Relaxed structures from a DFT study of interstitial W at the Frank partial of vacancy type in Si (Fd-3m)

They can include metastable forms and reference structures, such as a clean host or a free molecule. Learned potentials proposed many of the starting structures, and made any amorphous part.

The defect in the dipole's cell (Si616W, charge -2), relaxed in r2SCAN:
617
Lattice="21.269 -20.057 -2.2998 19.0102 20.057 1.6686 0 0 15.3992" pbc="T T T"
Si 33.979 -6.034 -0.575
Si 33.998 -3.631 -0.598
Si 29.422 -3.31 -0.573
Si 36.242 -2.781 -0.604
Si 31.803 -7.052 -0.538
Si 22.967 -13.417 -0.35
Si 22.991 -11.074 -0.357
Si 29.694 -10.626 -0.437
Si 25.214 -10.23 -0.386
Si 25.231 -7.891 -0.387
Si 20.736 -7.294 -0.356
Si 27.404 -6.939 -0.418
Si 20.74 -4.982 -0.357
Si 27.418 -4.614 -0.405
Si 22.946 -4.22 -0.373
Si 22.976 -1.924 -0.384
Si 25.159 -1.159 -0.441
Si 18.64 -1.139 -0.392
Si 18.413 -17.282 -0.317
Si 20.686 -16.538 -0.33
Si 20.714 -14.191 -0.327
Si 16.178 -13.302 -0.283
Si 16.191 -10.941 -0.281
Si 18.472 -10.332 -0.32
Si 18.496 -8.012 -0.333
Si 14.014 -6.867 -0.287
Si 14.038 -4.535 -0.328
Si 16.345 -4.162 -0.348
Si 29.94 -0.932 -0.32
Si 25.008 1.107 -0.254
Si 11.75 -9.692 -0.181
Si 11.722 -7.308 -0.154
Si 7.342 -6.042 -0.074
Si 27.3 1.451 -0.054
Si 7.378 -3.629 -0.034
Si 9.651 -2.882 -0.042
Si 0.556 0.383 0.038
Si 2.804 -0.385 0.057
Si 7.305 0.432 0.139
Si 9.544 -0.352 0.247
Si 30.688 -3.917 1.311
Si 32.869 -2.846 1.324
Si 13.201 -1.364 1.268
Si 33.053 -0.42 1.286
Si 39.687 -0.384 1.326
Si 37.442 0.391 1.311
Si 30.881 0.453 1.285
Si 30.675 -6.349 1.408
Si 15.482 -1.135 1.418
Si 30.619 2.997 1.443
Si 32.889 3.698 1.403
Si 32.917 6.107 1.429
Si 26.351 -13.286 1.548
Si 26.375 -10.917 1.534
Si 28.555 -9.924 1.5
Si 28.59 -7.547 1.492
Si 24.107 -7.163 1.543
Si 26.302 -3.904 1.53
Si 19.709 -1.917 1.515
Si 21.881 -1.165 1.535
Si 15.444 1.13 1.516
Si 28.544 7.4 1.517
Si 28.508 9.776 1.54
Si 21.841 -17.297 1.593
Si 24.101 -16.505 1.582
Si 17.305 -14.118 1.634
Si 24.121 -14.146 1.572
Si 19.58 -13.425 1.604
Si 19.607 -11.086 1.601
Si 21.859 -10.328 1.572
Si 21.882 -7.995 1.568
Si 15.103 -7.735 1.633
Si 17.394 -7.231 1.594
Si 17.424 -4.933 1.578
Si 24.114 -4.833 1.554
Si 19.646 -4.223 1.567
Si 12.963 -3.646 1.595
Si 26.148 -1.588 1.62
Si 21.786 1.138 1.618
Si 17.553 1.947 1.58
Si 23.961 4.164 1.625
Si 26.246 4.614 1.645
Si 26.256 6.942 1.615
Si 21.775 8.04 1.645
Si 24.062 10.995 1.619
Si 24.075 13.353 1.632
Si 12.825 -10.625 1.727
Si 15.099 -10.079 1.652
Si 23.951 1.878 1.657
Si 17.36 4.226 1.668
Si 12.766 4.418 1.738
Si 19.56 5.003 1.652
Si 19.537 7.311 1.669
Si 14.973 7.809 1.714
Si 14.995 10.171 1.721
Si 21.783 10.36 1.651
Si 17.225 11.044 1.69
Si 17.247 13.397 1.693
Si 19.507 14.186 1.671
Si 19.537 16.536 1.682
Si 21.813 17.29 1.671
Si 8.399 -6.977 1.837
Si 10.647 -6.354 1.795
Si 10.657 -3.939 1.841
Si 12.784 6.797 1.756
Si 10.533 10.599 1.777
Si 3.955 -3.548 1.921
Si 6.23 -2.801 1.909
Si 27.781 0.107 1.926
Si 10.688 3.136 1.936
Si 6.217 3.643 1.944
Si 6.224 6.032 1.919
Si 8.403 7.033 1.886
Si 6.186 -0.392 2.04
Si 3.947 0.398 1.994
Si 3.979 2.788 1.956
Si 10.57 0.67 2.23
Si 29.755 -0.669 3.014
Si 12.621 -0.12 3.136
Si 36.243 -2.79 3.247
Si 36.333 -0.394 3.245
Si 34.119 0.42 3.225
Si 31.829 -7.073 3.322
Si 33.998 -6.049 3.282
Si 33.999 -3.65 3.253
Si 29.585 -3.155 3.255
Si 34.023 2.836 3.309
Si 36.289 3.575 3.289
Si 29.699 -10.626 3.416
Si 27.463 -6.822 3.42
Si 27.505 -4.441 3.434
Si 16.506 -1.893 3.352
Si 18.663 -1.14 3.432
Si 14.233 1.585 3.437
Si 29.618 4.034 3.382
Si 29.606 6.441 3.423
Si 31.856 7.046 3.37
Si 18.424 -17.278 3.538
Si 20.695 -16.529 3.522
Si 20.724 -14.179 3.524
Si 22.98 -13.396 3.5
Si 23.011 -11.045 3.492
Si 18.466 -10.34 3.53
Si 25.24 -10.181 3.462
Si 18.486 -8.021 3.517
Si 25.275 -7.823 3.46
Si 20.725 -7.302 3.495
Si 20.727 -4.994 3.493
Si 14.037 -4.533 3.521
Si 16.344 -4.159 3.5
Si 22.928 -4.227 3.483
Si 22.803 -1.941 3.513
Si 24.919 -1.13 3.543
Si 18.584 1.161 3.492
Si 20.733 1.924 3.53
Si 25.161 7.799 3.538
Si 25.155 10.14 3.536
Si 27.429 10.699 3.478
Si 16.168 -13.315 3.566
Si 16.184 -10.953 3.568
Si 14.012 -6.867 3.561
Si 24.877 1.138 3.647
Si 27.319 3.689 3.552
Si 13.971 3.868 3.636
Si 20.658 4.232 3.566
Si 16.161 4.82 3.605
Si 22.874 4.946 3.551
Si 16.144 7.148 3.629
Si 22.881 7.251 3.559
Si 18.371 7.995 3.6
Si 18.38 10.329 3.609
Si 20.635 11.099 3.581
Si 13.864 13.272 3.644
Si 20.656 13.439 3.591
Si 16.097 14.139 3.622
Si 22.934 14.149 3.564
Si 16.12 16.504 3.619
Si 18.383 17.296 3.611
Si 11.746 -9.695 3.668
Si 11.721 -7.309 3.695
Si 11.646 7.49 3.696
Si 11.674 9.882 3.695
Si 13.851 10.892 3.652
Si 7.341 -6.039 3.777
Si 7.378 -3.627 3.817
Si 9.652 -2.88 3.807
Si 27.157 1.38 3.796
Si 9.547 6.305 3.808
Si 2.806 -0.386 3.908
Si 0.559 0.384 3.89
Si 7.357 2.863 3.872
Si 9.541 3.878 3.857
Si 7.307 0.431 3.991
Si 9.546 -0.352 4.098
Si 30.709 0.375 5.002
Si 13.22 -1.365 5.116
Si 32.949 -0.415 5.094
Si 30.696 -6.323 5.246
Si 30.708 -3.889 5.205
Si 32.883 -2.859 5.188
Si 39.699 -0.384 5.184
Si 37.46 0.393 5.176
Si 32.871 3.667 5.246
Si 28.562 -9.899 5.343
Si 28.596 -7.509 5.336
Si 15.505 -1.135 5.264
Si 30.599 2.927 5.256
Si 32.903 6.087 5.278
Si 21.844 -17.293 5.445
Si 24.104 -16.499 5.432
Si 24.126 -14.138 5.421
Si 26.355 -13.273 5.395
Si 19.607 -11.086 5.449
Si 26.382 -10.898 5.382
Si 21.862 -10.324 5.42
Si 21.886 -7.99 5.414
Si 17.386 -7.238 5.443
Si 24.114 -7.151 5.389
Si 17.415 -4.939 5.427
Si 24.124 -4.821 5.398
Si 19.635 -4.228 5.418
Si 26.316 -3.87 5.38
Si 12.965 -3.645 5.445
Si 19.639 -1.921 5.389
Si 21.785 -1.158 5.436
Si 15.454 1.13 5.358
Si 17.566 1.944 5.417
Si 26.25 6.926 5.449
Si 28.536 7.393 5.359
Si 28.504 9.773 5.387
Si 17.3 -14.122 5.482
Si 19.577 -13.425 5.452
Si 15.094 -10.085 5.499
Si 15.096 -7.741 5.481
Si 26.104 -1.57 5.496
Si 21.708 1.143 5.48
Si 23.85 1.905 5.547
Si 17.36 4.222 5.516
Si 23.943 4.18 5.482
Si 26.241 4.591 5.464
Si 19.559 4.998 5.498
Si 19.537 7.307 5.516
Si 21.775 8.033 5.49
Si 21.782 10.355 5.497
Si 17.225 11.043 5.541
Si 24.058 11 5.464
Si 17.245 13.397 5.545
Si 24.073 13.358 5.48
Si 19.505 14.185 5.522
Si 19.534 16.536 5.534
Si 21.811 17.289 5.523
Si 12.82 -10.632 5.574
Si 10.648 -6.353 5.644
Si 12.77 4.419 5.589
Si 12.785 6.798 5.608
Si 14.975 7.809 5.565
Si 14.994 10.172 5.573
Si 10.544 10.586 5.636
Si 8.4 -6.977 5.686
Si 10.658 -3.937 5.689
Si 8.406 7.032 5.738
Si 3.956 -3.55 5.771
Si 6.231 -2.802 5.759
Si 27.703 0.158 5.813
Si 3.946 0.399 5.845
Si 3.979 2.789 5.807
Si 10.692 3.133 5.786
Si 6.218 3.644 5.795
Si 6.226 6.033 5.769
Si 6.186 -0.392 5.89
Si 10.578 0.667 6.079
Si 29.688 -0.648 6.871
Si 12.632 -0.119 6.982
Si 34.058 0.412 7.048
Si 33.991 -6.037 7.14
Si 33.986 -3.638 7.136
Si 29.57 -3.129 7.131
Si 36.233 -2.787 7.109
Si 36.292 -0.392 7.078
Si 36.279 3.57 7.136
Si 31.811 -7.038 7.188
Si 16.493 -1.895 7.221
Si 34.009 2.828 7.156
Si 29.606 4.006 7.212
Si 31.849 7.037 7.217
Si 22.978 -13.397 7.348
Si 23.01 -11.045 7.34
Si 29.699 -10.624 7.258
Si 25.239 -10.18 7.311
Si 25.274 -7.821 7.306
Si 20.722 -7.305 7.34
Si 27.462 -6.817 7.271
Si 20.725 -4.997 7.339
Si 27.5 -4.435 7.29
Si 22.928 -4.23 7.33
Si 18.644 -1.14 7.321
Si 14.248 1.585 7.285
Si 29.602 6.422 7.255
Si 27.428 10.698 7.325
Si 18.411 -17.279 7.389
Si 20.687 -16.531 7.371
Si 20.721 -14.18 7.372
Si 16.163 -13.317 7.414
Si 16.181 -10.955 7.416
Si 18.463 -10.342 7.378
Si 18.483 -8.023 7.364
Si 14.011 -6.869 7.412
Si 14.034 -4.536 7.371
Si 16.341 -4.163 7.351
Si 22.781 -1.946 7.373
Si 24.891 -1.133 7.422
Si 18.553 1.16 7.355
Si 20.693 1.928 7.402
Si 27.296 3.719 7.391
Si 20.649 4.236 7.421
Si 22.865 4.954 7.411
Si 22.876 7.257 7.413
Si 25.154 7.807 7.369
Si 18.374 7.992 7.45
Si 25.152 10.145 7.375
Si 20.636 11.097 7.43
Si 20.656 13.437 7.44
Si 22.935 14.146 7.416
Si 11.746 -9.697 7.515
Si 11.72 -7.311 7.543
Si 24.803 1.137 7.502
Si 13.974 3.866 7.486
Si 16.164 4.817 7.455
Si 16.146 7.147 7.48
Si 18.38 10.327 7.459
Si 13.854 10.89 7.509
Si 13.867 13.269 7.509
Si 16.099 14.137 7.478
Si 16.112 16.501 7.478
Si 18.379 17.296 7.464
Si 7.341 -6.041 7.627
Si 27.061 1.434 7.641
Si 11.649 7.488 7.552
Si 11.676 9.88 7.558
Si 7.379 -3.629 7.667
Si 9.653 -2.881 7.658
Si 0.561 0.387 7.747
Si 7.359 2.862 7.721
Si 9.544 3.875 7.705
Si 9.551 6.301 7.658
Si 2.808 -0.386 7.761
Si 7.31 0.43 7.839
Si 9.549 -0.352 7.946
Si 30.721 0.402 8.849
Si 13.205 -1.364 8.969
Si 32.954 -0.401 8.963
Si 39.675 -0.382 9.027
Si 37.423 0.392 9.019
Si 30.655 -6.286 9.113
Si 30.639 -3.83 9.131
Si 32.849 -2.834 9.065
Si 15.486 -1.135 9.124
Si 30.589 2.93 9.097
Si 32.859 3.669 9.093
Si 32.898 6.086 9.127
Si 26.351 -13.284 9.241
Si 26.376 -10.914 9.228
Si 28.559 -9.919 9.183
Si 28.59 -7.54 9.178
Si 24.105 -7.159 9.235
Si 24.123 -4.825 9.245
Si 26.317 -3.888 9.245
Si 15.45 1.13 9.22
Si 28.536 7.385 9.2
Si 28.506 9.767 9.23
Si 21.839 -17.296 9.292
Si 24.1 -16.505 9.279
Si 17.295 -14.123 9.331
Si 24.121 -14.146 9.269
Si 19.572 -13.428 9.301
Si 19.603 -11.089 9.297
Si 21.856 -10.329 9.268
Si 15.095 -10.084 9.349
Si 21.88 -7.995 9.259
Si 15.099 -7.74 9.331
Si 17.388 -7.237 9.293
Si 17.416 -4.938 9.276
Si 19.636 -4.229 9.267
Si 12.964 -3.646 9.295
Si 19.671 -1.922 9.261
Si 26.12 -1.573 9.344
Si 21.828 -1.164 9.327
Si 21.687 1.138 9.34
Si 17.56 1.946 9.288
Si 23.936 4.176 9.337
Si 26.218 4.647 9.288
Si 26.239 6.964 9.285
Si 21.776 8.039 9.345
Si 21.783 10.359 9.349
Si 24.062 10.992 9.316
Si 24.075 13.351 9.331
Si 12.821 -10.628 9.423
Si 23.821 1.896 9.419
Si 17.36 4.225 9.37
Si 12.77 4.415 9.44
Si 19.559 5.001 9.355
Si 19.538 7.31 9.37
Si 14.976 7.807 9.417
Si 14.996 10.17 9.427
Si 17.227 11.041 9.392
Si 17.247 13.395 9.398
Si 19.506 14.184 9.373
Si 19.536 16.534 9.383
Si 21.813 17.289 9.372
Si 8.401 -6.981 9.534
Si 10.648 -6.356 9.494
Si 10.658 -3.94 9.54
Si 12.788 6.794 9.461
Si 10.535 10.605 9.489
Si 3.957 -3.551 9.62
Si 6.231 -2.803 9.609
Si 27.659 0.221 9.585
Si 10.691 3.133 9.637
Si 6.22 3.644 9.642
Si 6.227 6.034 9.615
Si 8.407 7.032 9.58
Si 6.189 -0.393 9.739
Si 3.951 0.399 9.693
Si 3.982 2.789 9.655
Si 10.571 0.669 9.93
Si 29.631 -0.599 10.638
Si 12.621 -0.12 10.836
Si 36.242 -2.779 10.949
Si 36.279 -0.387 10.938
Si 34.04 0.422 10.926
Si 31.799 -7.036 11.027
Si 33.977 -6.024 10.993
Si 33.998 -3.62 10.98
Si 29.347 -3.237 11.038
Si 33.989 2.835 11.008
Si 36.266 3.57 10.988
Si 29.692 -10.623 11.11
Si 27.392 -6.963 11.104
Si 27.434 -4.647 11.136
Si 16.49 -1.894 11.07
Si 14.237 1.584 11.14
Si 29.594 4.02 11.058
Si 29.603 6.428 11.101
Si 31.849 7.043 11.065
Si 18.41 -17.28 11.234
Si 20.683 -16.538 11.219
Si 20.711 -14.192 11.221
Si 22.965 -13.42 11.197
Si 22.987 -11.079 11.189
Si 18.464 -10.34 11.227
Si 25.208 -10.238 11.157
Si 18.488 -8.021 11.214
Si 25.222 -7.903 11.151
Si 20.727 -7.304 11.191
Si 20.727 -4.995 11.187
Si 14.037 -4.535 11.221
Si 16.345 -4.162 11.203
Si 22.929 -4.234 11.179
Si 18.64 -1.138 11.17
Si 18.567 1.163 11.22
Si 27.274 3.811 11.206
Si 25.163 7.797 11.236
Si 25.156 10.138 11.234
Si 27.431 10.692 11.173
Si 16.164 -13.313 11.264
Si 16.183 -10.951 11.266
Si 14.013 -6.868 11.261
Si 22.888 -1.943 11.253
Si 25.042 -1.171 11.344
Si 20.712 1.929 11.276
Si 13.973 3.866 11.338
Si 20.656 4.237 11.276
Si 16.162 4.818 11.308
Si 22.87 4.961 11.265
Si 16.147 7.147 11.332
Si 22.88 7.262 11.266
Si 18.374 7.994 11.302
Si 18.382 10.327 11.311
Si 20.637 11.098 11.282
Si 20.658 13.437 11.291
Si 16.097 14.14 11.328
Si 22.937 14.145 11.265
Si 16.121 16.505 11.326
Si 18.383 17.297 11.311
Si 11.749 -9.694 11.367
Si 11.722 -7.31 11.394
Si 24.799 1.098 11.353
Si 27.023 1.547 11.391
Si 11.648 7.493 11.398
Si 11.672 9.886 11.404
Si 13.85 10.896 11.36
Si 13.861 13.277 11.364
Si 7.343 -6.044 11.476
Si 7.379 -3.631 11.516
Si 9.652 -2.882 11.508
Si 9.547 6.308 11.507
Si 2.803 -0.386 11.604
Si 0.553 0.385 11.586
Si 7.358 2.864 11.57
Si 9.541 3.88 11.555
Si 7.308 0.432 11.689
Si 9.546 -0.352 11.797
Si 30.667 0.56 12.56
Si 13.202 -1.364 12.82
Si 32.872 -0.364 12.83
Si 30.627 -6.325 12.949
Si 30.691 -3.888 12.891
Si 32.839 -2.816 12.892
W 29.19 -1.432 12.938
Si 39.685 -0.383 12.874
Si 37.44 0.394 12.86
Si 32.842 3.68 12.945
Si 28.545 -9.934 13.043
Si 28.557 -7.563 13.034
Si 15.483 -1.136 12.973
Si 30.553 2.976 12.978
Si 32.899 6.094 12.977
Si 21.838 -17.299 13.141
Si 24.098 -16.509 13.13
Si 24.116 -14.152 13.12
Si 26.346 -13.293 13.094
Si 19.596 -11.098 13.148
Si 26.366 -10.927 13.08
Si 21.846 -10.35 13.12
Si 21.866 -8.021 13.113
Si 17.396 -7.231 13.144
Si 24.087 -7.214 13.087
Si 17.425 -4.934 13.128
Si 24.081 -4.895 13.096
Si 19.647 -4.224 13.118
Si 26.262 -4.018 13.066
Si 12.964 -3.647 13.145
Si 19.674 -1.918 13.1
Si 26.544 -1.711 13.086
Si 21.832 -1.161 13.149
Si 15.446 1.129 13.071
Si 17.556 1.947 13.14
Si 28.544 7.386 13.057
Si 28.509 9.767 13.082
Si 17.295 -14.124 13.181
Si 19.57 -13.435 13.151
Si 15.103 -10.075 13.2
Si 15.105 -7.733 13.182
Si 21.744 1.142 13.206
Si 17.36 4.226 13.221
Si 23.956 4.188 13.186
Si 26.249 4.614 13.184
Si 19.56 5.002 13.206
Si 26.253 6.942 13.161
Si 19.539 7.31 13.221
Si 21.777 8.039 13.197
Si 21.784 10.359 13.2
Si 17.226 11.044 13.241
Si 24.063 10.992 13.169
Si 17.247 13.397 13.246
Si 24.076 13.351 13.182
Si 19.507 14.185 13.221
Si 19.537 16.536 13.232
Si 21.813 17.289 13.221
Si 12.83 -10.617 13.276
Si 10.648 -6.356 13.345
Si 27.975 0.571 13.313
Si 23.891 1.912 13.279
Si 12.767 4.418 13.288
Si 12.785 6.797 13.308
Si 14.974 7.809 13.265
Si 14.996 10.171 13.274
Si 10.527 10.607 13.334
Si 8.401 -6.981 13.385
Si 10.657 -3.94 13.39
Si 8.402 7.035 13.432
Si 3.957 -3.55 13.47
Si 6.231 -2.802 13.458
Si 3.945 0.398 13.541
Si 3.978 2.788 13.504
Si 10.688 3.136 13.486
Si 6.216 3.644 13.492
Si 6.223 6.033 13.465
Si 6.185 -0.392 13.588
Si 10.568 0.671 13.779
Si 12.617 -0.119 14.686
Si 34.073 0.427 14.743
Si 36.301 -0.389 14.773
Si 36.271 3.57 14.834
Si 16.49 -1.895 14.916
Si 33.997 2.84 14.853
Si 29.625 4.07 14.944
Si 31.864 7.057 14.919
Si 14.232 1.585 14.989
Si 29.616 6.459 14.975
Si 27.432 10.692 15.025
Si 18.572 1.161 15.063
Si 20.718 1.928 15.115
Si 27.325 3.764 15.131
Si 20.661 4.236 15.123
Si 22.877 4.959 15.112
Si 22.882 7.261 15.118
Si 25.164 7.798 15.092
Si 25.157 10.138 15.087
Si 20.637 11.099 15.131
Si 20.658 13.439 15.14
Si 22.936 14.146 15.115
Si 13.97 3.868 15.187
Si 16.16 4.82 15.156
Si 16.145 7.148 15.18
Si 11.645 7.491 15.245
Si 18.372 7.995 15.151
Si 11.672 9.883 15.246
Si 18.382 10.329 15.159
Si 13.849 10.894 15.204
Si 13.863 13.274 15.202
Si 16.096 14.14 15.174
Si 16.12 16.505 15.17
Si 18.383 17.297 15.16
Si 7.356 2.864 15.42
Si 9.539 3.88 15.405
Si 9.545 6.308 15.356
